| Crystal | System | Functional | Remark | ¹¹⁵In quadrupole coupling C_Q (eQV_zz/h) [MHz] | Quadrupolar asymmetry parameter η_Q |
|---|---|---|---|---|---|
| InGaZnO4 (amorphous) | In atom (bonded to 5 O; to 6 O without the defect; 2.65 Å from the defect) at an O vacancy holding one H (charge -1; as H on metal; the missing O was bonded to 1 In, 1 Ga and 2 Zn; nearest metals Zn at 1.9 Å, Zn at 2.1 Å, In at 2.7 Å, Ga at 2.7 Å and Zn at 3.1 Å) | r2SCAN | such values missed their lab check, which had only other elements; a learned potential made the glass; metals trap two of the electrons, and in HSE06 such forms are almost never as stable as charge +1 | -196 | 0.36 |